Computed values

crystal & space group & case & method & result & experiment \\
\hline
ScPdGaAl$_4$ & #123 & - & r2SCAN meta-GGA & density 4.585 g/cm³; mean distance to the nearest neighbour 2.629 Å; lattice constant a 4.223 Å; lattice constant c 6.683 Å; mean distance from the Pd site to its 8 nearest neighbours 2.533 Å & - \\
orthorhombic Ag$_3$Sn & - & +0.75% strain applied along the [010] axis & r2SCAN meta-GGA & density 9.732 g/cm³; mean distance to the nearest neighbour 2.953 Å; shortest distance from Ag to its first shell of neighbours 2.945 Å; longest distance from Ag to its first shell of neighbours 3.042 Å; mean transverse strain -0.266 % & unstrained Ag3Sn (Cu3Ti type (oP8), Pmmn): density 9.93 g/cm³ \\
SbNbO4 & I41/a & - & r2SCAN meta-GGA & density 6.080 g/cm³; mean distance to the nearest neighbour 1.960 Å; lattice constant a 5.241 Å; lattice constant c 11.08 Å; mean distance from the Sb site to its 8 nearest neighbours 2.386 Å & SbNbO4 (stibiocolumbite, Pna21): density 5.68 g/cm³ \\
LiIn$_2$AsTe$_2$ & #119 & - & r2SCAN meta-GGA & density 4.984 g/cm³; mean distance to the nearest neighbour 2.701 Å; lattice constant a 4.422 Å; lattice constant c 19.31 Å; mean distance from the Li site to its 4 nearest neighbours 2.739 Å & - \\